Within HSE06, V_Ge near the interface of Si0.5Ge0.5 grown pseudomorphically on Si(001) (Si0.5Ge0.5 side of interface 1, d = 0.7 Å, NN = 1 Ge + 3 Si) (remark: one site in one model; a nearby site is lower; a lower state of another sort isn't counted; includes a wider rearrangement of the stack; this method missed its lab check) is found to have a vertical trap level above EV of Si0.5Ge0.5, charge state 0 → -1 of 0.53 eV, a reorganization energy in the final charge state, q = 0 → -1 of 0.16 eV, a vertical trap level above EV of Si0.5Ge0.5, charge state -1 → 0 of 0.22 eV, a reorganization energy in the final charge state, q = -1 → 0 of 0.15 eV and a ΔQ between the relaxed geometries of charge states 0 and -1 of 2.6 amu^½ Å.